- AuAgAl [R3m, rhombohedral], +2.4% shear strain between [0001] and [11-20]: PET-OMat-S (machine-learned potential) elastic strain energy 1.191 meV atom⁻¹, shear stress component 0.906 GPa
- epsilon-FeSi-type nickel monosilicide, +1.2% uniaxial strain along [111]: MACE-MPA-0 (machine-learned potential) elastic strain energy 0.887 meV atom⁻¹, uniaxial normal stress (compression negative) 2.093 GPa
- AgNi [P4/mmm], -2.4% uniaxial strain along [001]: EAM (force field) elastic strain energy 1.147 meV atom⁻¹, uniaxial normal stress (compression negative) -0.984 GPa
- 3R-LaCuO2, +1.5% biaxial strain in the (0001) plane, other dimensions held: MACE-MPA-0 (machine-learned potential) elastic strain energy 5.554 meV atom⁻¹, mean biaxial stress (tension positive) 3.144 GPa
- Mg3Cd5 [P3m1, trigonal], -1.5% uniaxial strain along [1-100]: MACE-MPA-0 (machine-learned potential) elastic strain energy 0.347 meV atom⁻¹, uniaxial normal stress (compression negative) -0.332 GPa
- CdHgS2 [P-4m2, tetragonal], -2.25% biaxial strain in the (001) plane, other dimensions held: Stillinger-Weber (force field) elastic strain energy 12.00 meV atom⁻¹, mean biaxial stress (tension positive) -3.553 GPa
- In4PAsSb2 [Cm, monoclinic], +3% biaxial strain in the (001) plane: MACE-MPA-0 (machine-learned potential) elastic strain energy 10.71 meV atom⁻¹, mean biaxial stress (tension positive) 1.763 GPa
- In3GaSe4 [P3m1, trigonal], -1% biaxial strain in the (0001) plane: PET-OMat-S+D3(BJ) (machine-learned potential) elastic strain energy 1.485 meV atom⁻¹, mean biaxial stress (tension positive) -0.875 GPa
- BiSbSe3 [Cc, monoclinic], +1% biaxial strain in the (100) plane: WC elastic strain energy 1.195 meV atom⁻¹, mean biaxial stress (tension positive) 0.723 GPa
- titanium(IV) oxide(B), +3.6% uniaxial strain along [010]: SevenNet-0 (machine-learned potential) elastic strain energy 9.478 meV atom⁻¹, uniaxial normal stress (compression negative) 6.894 GPa
- BaSrTi2O6 [P4mm], +2% biaxial strain in the (110) plane, other dimensions held: PET-OMAD-S (machine-learned potential) elastic strain energy 9.127 meV atom⁻¹, mean biaxial stress (tension positive) 5.666 GPa
- cubic Ag2O [Pn-3m], -1.5% biaxial strain in the (001) plane, other dimensions held: PET-OMat-S (machine-learned potential) elastic strain energy 3.832 meV atom⁻¹, mean biaxial stress (tension positive) -2.229 GPa
- ferroelectric lithium metaniobate [R3c, rhombohedral], +2.4% uniaxial strain along [11-20], other dimensions held: SevenNet-0 (machine-learned potential) elastic strain energy 2.913 meV atom⁻¹, uniaxial normal stress (compression negative) 3.365 GPa
- W2TiRuO8 [Pm], +1.5% biaxial strain in the (001) plane, other dimensions held: PET-OMAD-S (machine-learned potential) elastic strain energy 7.169 meV atom⁻¹, mean biaxial stress (tension positive) 6.801 GPa
- Al2PAs [R-3m], -1% biaxial strain in the (0001) plane: GFN1-xTB (tight binding) elastic strain energy 1.307 meV atom⁻¹, mean biaxial stress (tension positive) -1.257 GPa
- monoclinic caustic soda [P21/m, monoclinic], +1.5% biaxial strain in the (010) plane: CHGNet 0.3.0 (machine-learned potential) (remark: doubtful) elastic strain energy 0.633 meV atom⁻¹, mean biaxial stress (tension positive) 0.540 GPa
- Ti7NiSi8 [Cm], -0.8% biaxial strain in the (100) plane: MACE-MPA-0 (machine-learned potential) elastic strain energy 1.370 meV atom⁻¹, mean biaxial stress (tension positive) -1.899 GPa
- zinc-blende ZnS, -1% biaxial strain in the (111) plane: CHGNet 0.3.0 (machine-learned potential) elastic strain energy 1.325 meV atom⁻¹, mean biaxial stress (tension positive) -1.143 GPa
- Hf3Zr2N5 [Immm, orthorhombic], -4.5% uniaxial strain along [010]: PET-OMAD-S (machine-learned potential) elastic strain energy 46.55 meV atom⁻¹, uniaxial normal stress (compression negative) -31.01 GPa
- wurtzite CdSe [P63mc], +1% uniaxial strain along [0001]: DFT (LDA) elastic strain energy 0.498 meV atom⁻¹, uniaxial normal stress (compression negative) 0.654 GPa
- corundum-type Mg4Ta2O9, +1.2% biaxial strain in the (11-20) plane: MACE-MPA-0 (machine-learned potential) elastic strain energy 2.804 meV atom⁻¹, mean biaxial stress (tension positive) 3.295 GPa
- Ba4CaZr5O15 [Cmmm], +2% uniaxial strain along [001], other dimensions held: rigid-ion Morse (force field) elastic strain energy 6.404 meV atom⁻¹, uniaxial normal stress (compression negative) 6.742 GPa
- ZnSnPAs [I212121, orthorhombic], +2% biaxial strain in the (001) plane: PET-MAD-S 1.6 (machine-learned potential) elastic strain energy 5.543 meV atom⁻¹, mean biaxial stress (tension positive) 1.776 GPa
- cubic caesium lead fluoride [Pm-3m, cubic], +1.5% uniaxial strain along [001], other dimensions held: PET-MAD-S 1.6 (machine-learned potential) elastic strain energy 1.374 meV atom⁻¹, uniaxial normal stress (compression negative) 1.272 GPa
- RuPdGe2 [Pmn21, orthorhombic], +0.75% biaxial strain in the (100) plane: DFT-PBE elastic strain energy 1.505 meV atom⁻¹, mean biaxial stress (tension positive) 2.071 GPa
- tellurium (Te) [Pm-3m, cubic], +1.5% biaxial strain in the (110) plane, other dimensions held: MACE-MPA-0 (machine-learned potential) elastic strain energy 4.074 meV atom⁻¹, mean biaxial stress (tension positive) 1.308 GPa
- MgPbZr2S6 [Pmm2, orthorhombic], -1% biaxial strain in the (100) plane: PET-OMAD-S (machine-learned potential) elastic strain energy 1.354 meV atom⁻¹, mean biaxial stress (tension positive) -0.734 GPa
- Rb2MnSe2 [Ibam, orthorhombic], +2.4% biaxial strain in the (100) plane: PET-OMat-S (machine-learned potential) elastic strain energy 3.867 meV atom⁻¹, mean biaxial stress (tension positive) 0.734 GPa
- Si7C [P-43m], -4.5% biaxial strain in the (001) plane, other dimensions held: CHGNet 0.3.0 (machine-learned potential) elastic strain energy 52.84 meV atom⁻¹, mean biaxial stress (tension positive) -10.99 GPa
- Si5P6O25 [R-3, rhombohedral], +2.4% biaxial strain in the (0001) plane: PET-OMat-S (machine-learned potential) elastic strain energy 5.647 meV atom⁻¹, mean biaxial stress (tension positive) 3.051 GPa
- Cd2STe [P-4m2, tetragonal], +1% biaxial strain in the (110) plane: Stillinger-Weber (force field) elastic strain energy 1.522 meV atom⁻¹, mean biaxial stress (tension positive) 0.826 GPa
- Sc3Ta3Cd2 [P-4m2, tetragonal], +1% biaxial strain in the (100) plane: PET-OMat-S (machine-learned potential) elastic strain energy 1.064 meV atom⁻¹, mean biaxial stress (tension positive) 0.841 GPa